C₄Nb₃Zr [R3̄m], tungsten substitutional on zirconium, site fraction 1/4 | GGA-PBE | density of states within about 0.4 eV of the Fermi energy: 0.353 states/eV per atom
N₃TiZr₂ [P2/m] | rSCAN | density of states within about 0.4 eV of the Fermi energy: 0.392 states/eV per atom
CoNiSi₆Ti [P3m1], neutral vacancy on the titanium sublattice, 36-site supercell | GGA-PBEsol | density of states within about 0.4 eV of the Fermi energy: 0.308 states/eV per atom
B8N7P [Pm], Si substituting for B (site 6 of 8), 12.5% Si | revPBE | density of states within about 0.4 eV of the Fermi energy: 0.087 states/eV per atom